Calculated properties

crystal & symmetry & system & functional & result \\
\hline
rhombohedral TiTaC2 & #166 & on the lattice of VTaC2 & PBEsol & density of states within about 0.2 eV of the Fermi energy 0.274 states/eV per atom; mean Fermi speed 6.986 10⁵ m/s \\
rhombohedral Al3BSb4 & #160 & - & SCAN & density of states within about 0.2 eV of the Fermi energy 0.024 states/eV per atom \\
monoclinic Zr2TiPtSi4 & #6 & +2% biaxial strain in the (001) plane, other dimensions held & PBE & density of states within about 0.2 eV of the Fermi energy 0.536 states/eV per atom; E_strain 11.84 meV/atom; average in-plane normal stress (+ tensile, − compressive) 5.426 GPa \\
Mo2ReS3Se3 & - & freestanding sheet, -1% biaxial strain in its plane & PW91 & density of states within about 0.2 eV of the Fermi energy 0.467 states/eV per atom \\